The etch step (*O)2(*SiH)SiF + HF(g) → (*O)2SiF2 + *SiH2 (HF breaking the Si-Si dimer bond; O inserted in two of its back bonds) on Si(100)-(2×1) slab fully H-capped at the dimers, one H per dimer atom (surface unit cell of 1.18 nm²) was studied in ωB97M-V//r2SCAN+rVV10 (remark: r2SCAN+rVV10 missed its lab check on barriers), where its activation energy from the adsorbed state equals 1.77 eV, its transition-state energy relative to the separated reactants equals 1.49 eV and its activation barrier in the reverse direction equals 3.51 eV.

Within HSE06-D3(BJ)//r2SCAN+rVV10, the reaction O-H* + SiMe3(OEt) → O-SiMe2(OEt)* + CH4 (first ligand exchange) on non-crystalline SiO2 with 4.1 surface OH per nm² (surface cell area 1.45 nm²) (remark: r2SCAN+rVV10 missed its lab check on barriers; a higher saddle may lie on the way; one patch of a glass that a learned potential made; the saddle covers only part of the step) is found to have an activation energy from the adsorbed state of 1.81 eV, a transition-state energy relative to the separated reactants of 0.66 eV, a ΔE‡_rev (adsorbed products) of 2.48 eV and an overall reaction barrier, maximum energy rise from any state to a subsequent state, including product desorption of 1.81 eV.

The reaction GaCH3* → Ga* + CH3* (decomposition of an adsorbed fragment; the group's CH3 moves to a surface Ge atom that is two bonds from its site) bridging the two atoms of one dimer (Ge and Ge) on Ge-terminated Si(001)-(2×1), clean apart from the reaction site, with Ge as the top atomic layer (surface cell area 2.36 nm²) was studied in r2SCAN+rVV10 (remark: this method missed its lab check on barriers; the surface rearranged as it relaxed), where its E_act, measured from the start of the reaction coordinate equals 0.95 eV and its ΔE‡_rev equals 1.61 eV.

The reaction N-H* + Hf(NMe2)4 → N-Hf(NMe2)3* + HNMe2 (first ligand exchange) on amorphous Si3N4 with 4.3 NH2 and 4.3 NH per nm² (surface cell area 1.16 nm²) was studied in ωB97M-V//r2SCAN+rVV10 (remark: r2SCAN+rVV10 missed its lab check on barriers; a more strongly bound state lies off this path; its edge-sharing tetrahedra may be unusually reactive; one patch of a glass that a learned potential made), where its activation energy from the adsorbed state equals 0.49 eV.